- La3IrPd2Sn3 (P-62m, #189): r²SCAN plasma frequency 2.61 eV, rms band velocity at the Fermi level 4.30 ×10⁵ m/s, λ × ρ_0 32.6 ×10⁻¹⁶ Ω m², ħω_p,min 2.32 eV, maximum Drude plasma frequency 3.12 eV, product of bulk resistivity and mean free path (ρ_0λ) along the optimal axis 23.0 ×10⁻¹⁶ Ω m²